| Compound | Space group | Functional | E_form [eV/atom] |
|---|---|---|---|
| Rh-Hg compound RhHg4 | Im-3m, no. 229 | GGA-PBEsol | -0.05 |
| Sc-Zr compound Sc3Zr | P63/mmc, no. 194 | GGA-PBEsol | 0.01 |
| rubidium aluminum fluoride (RbAlF4) | P4/mmm, no. 123 | r²SCAN+rVV10 | -3.69 |
| P2Si3 | P3m1, no. 156 | r2SCAN meta-GGA | -0.10 |